First-principles data

amorphous TiSi2O6, one H2O molecule, at one cell's lowest site, centred 2.46 Å from the nearest atom of the undisturbed glass, closest contact H to O 2.10 Å, at rest by r2SCAN+rVV10 (remark: a learned potential made the glass; bonds of the glass change) -> highest harmonic frequency of the guest (host atoms fixed) 3730 cm^-1, ω_harm of the guest (2nd highest mode, fixed host) 3650 cm^-1, 3rd highest harmonic frequency of the guest (host atoms fixed) 1580 cm^-1, 4th highest harmonic vibrational wavenumber of the guest in the rigid glass 610 cm^-1, 5th highest harmonic vibrational wavenumber of the guest in the rigid glass 480 cm^-1, 6th highest harmonic vibrational wavenumber of the guest in the rigid glass 420 cm^-1
alpha-alumina, Ag_{Al}, total magnetic moment 2 μB for q = 0 and 1 μB for q = -1 by hybrid DFT (HSE06) (remark: such energies were too low in their lab check) -> Eem for electron capture at q = 0 (vertical, if radiative) 4.02 eV, vertical photoionisation energy for electron release from charge state -1 6.34 eV, vertical transition energy for radiative hole capture, initial charge state -1 1.77 eV, E_opt (vertical), hole photoionization to the valence band from charge 0 4.09 eV